Calculated properties

formula, system, functional, remark, oxygen-17 quadrupolar coupling C_Q [MHz]
melt-quenched amorphous InGaZnO4 (quench rate 3 K/ps), "O atom (bonded to 1 In and 2 Ga at 1.82 to 2.22 Å), defect-free, melt-quenched sample 8", LAK on r2SCAN geometries, such values missed their lab check; a learned potential made the glass, 4.57